- orthorhombic Cd1 F1 H1 O1 (space group Pmn21, No. 31): HSE06+D3 theoretical band gap Eg 3.79 eV
- cubic Pr-Pd-Hg compound Pr4PdHg (space group F-43m, No. 216): r²SCAN+rVV10 mean atomic volume 29.2 Å³ per atom
- NaLiO (space group P4/nmm): HSE06 theoretical lowest direct bandgap 5.10 eV
- orthorhombic Cd1 P1 Sb1 Sn1 (space group I212121, No. 24): HSE06 theoretical band gap Eg 0.37 eV
- (02-1) triclinic nickel platinum silicide Ni7PtSi8 surface (space group P-1, No. 2), without spin polarization: r²SCAN surface energy per unit area 1.86 J m⁻²
- monoclinic radium strontium vanadium oxide RaSr11V24O72 (space group Pm, No. 6): r²SCAN calculated density 4.34 g/cm3, energy relative to the most stable decomposition products 6 meV atom⁻¹, energy of cohesion 5.94 eV per atom
- orthorhombic S1 Sc3 Te1 (space group Pnma, No. 62): r²SCAN particle elongation (Gibbs–Wulff construction) 1.27, flatness of the equilibrium crystal shape 1.02, Wulff area fraction of the main facet family 52 %, area-weighted mean surface energy from the Wulff construction 0.844 J m⁻², formation energy ΔEf for a 5 nm crystallite -1.231 eV per atom, Wulff shape sphericity Ψ 0.90
- tetragonal copper cadmium gallium telluride CuCd2GaTe4 (space group I-42m, No. 121): DD-r²SCANH with spin-orbit coupling theoretical band gap Eg 1.14 eV
- Ca4Ti3O10 (space group Pbca): r²SCAN formation energy per atom -3.42 eV per atom [measured: formation enthalpy -5664.7 kJ/mol, or -3.4536 eV/atom (298 K)]
- Sr2PdO3 (space group Immm): r²SCAN incompressibility 110 GPa
- Cu2MgSnS4 (space group Pmn21): r²SCAN formation energy per atom -0.73 eV per atom
- rhombohedral zinc nickel hafnium fluoride Zn7NiHf8F48 (space group R-3, No. 148): PBE0 formation energy per atom -3.43 eV per atom